DFT results

Mn16GeC4 (space group C2/m, #12); r2SCAN; mean atoms-in-molecules (AIM) charge on Mn 0.45 e; mean atoms-in-molecules (AIM) charge on Ge -0.94 e; mean atoms-in-molecules (AIM) charge on C -1.56 e